Simulation summary

| Crystal | Space group | Method | Result |
|---|---|---|---|
| TlSn2Br5 | Fmmm | AM05 | theoretical largest E_g near the Fermi energy 2.268 eV; theoretical energy gap between occupied and unoccupied states 2.268 eV |
| CoMn3 | P63/mmc, #194 | DFT-LDA | theoretical VBM–CBM gap 0.00 eV |